With r2SCAN, we obtain for EuMn2As2 (P-3m1, no. 164) a sunlight absorbed by an opaque piece of 66 %, a daylight through a 10 nm film of 41 %, a width of hyperbolic range of 0.00 eV and a mean interband ε2 from 800 to 2500 nm of 5.5.